Simulation summary

the yttrium iridium silicide Y₂IrSi₂ (C2/m) was studied in PBEsol, where its density of states within about 0.4 eV of the Fermi level equals 0.594 states/eV per atom.
Within PBEsol, the Ag(Ca) defect in CaFeO₂Cl (C2/m) (1 of 6 replaced) (remark: not the ground state; doubtful: the moment doesn't fit the electron count, so bands are partly filled on this k-mesh) is found to have a density of states within about 0.4 eV of the Fermi level of 0.463 states/eV per atom, a spin polarisation near the Fermi level of -40.24 %, a net spin moment of the cell of 21.85 μB and a largest spin moment on one atom of 2.918 μB.
The Sn(Sb) defect (5-fold site) in copper titanium antimonide CuTi₂Sb₃ (P-4m2) (1 of 12 replaced) was studied in vdW-DF2, where its density of states within about 0.4 eV of the Fermi level equals 0.761 states/eV per atom.
The Co(Ge)[0] defect in cobalt germanide Co₇Ge (Pmm2) (simulation box of 32 atoms) was studied in r2SCAN+rVV10, where its density of states within about 0.4 eV of the Fermi level equals 0.806 states/eV per atom, its spin polarisation near the Fermi level equals -63.74 %, its net spin moment of the cell equals 49.7 μB and its largest spin moment on one atom equals 1.886 μB.
Within r2SCAN, ScTiMn₄ intermetallic (F-43m) (remark: doubtful) is found to have a density of states within about 0.4 eV of the Fermi level of 0.818 states/eV per atom, a spin polarisation near the Fermi level of 25.52 % and a largest spin moment on one atom of 1.445 μB.
Within optB88-vdW, the Al(Si) defect (next to 2 Ni) in hafnium platinum nickel silicide HfPt₂NiSi₄ (Pm) (1 of 16 replaced) is found to have a density of states within about 0.4 eV of the Fermi level of 0.367 states/eV per atom.
Within HSE06, the Hf(Ti)[0] defect in hafnium titanium molybdenum nitride HfTi₂MoN₄ (P-3m1) (simulation box of 32 atoms) is found to have a density of states within about 0.4 eV of the Fermi level of 0.320 states/eV per atom.
Within HSE06, the cobalt gold silicide Co₂AuSi₄ (R-3m) is found to have a density of states within about 0.4 eV of the Fermi level of 0.305 states/eV per atom.
The Ru(Co) defect (next to 4 Co and 8 Fe) in Fe₄Co₃Pd intermetallic (I4/mmm) (1 of 12 replaced) was studied in HSE12s, where its density of states within about 0.4 eV of the Fermi level equals 0.260 states/eV per atom, its spin polarisation near the Fermi level equals -13.50 %, its net spin moment of the cell equals 76.84 μB and its largest spin moment on one atom equals 3.590 μB.
Within HISS, the barium strontium rhodium germanide BaSrRhGe (R3m) is found to have a density of states within about 0.4 eV of the Fermi level of 0.778 states/eV per atom.
The Va(Pd)[0] defect in Pd₂AuZn₆ intermetallic (P-62m) (simulation box of 27 atoms) was studied in HSE06, where its density of states within about 0.4 eV of the Fermi level equals 0.248 states/eV per atom.
LaPd6Te2 (Cm) was studied in HSE06, where its density of states within about 0.4 eV of the Fermi level equals 0.388 states/eV per atom.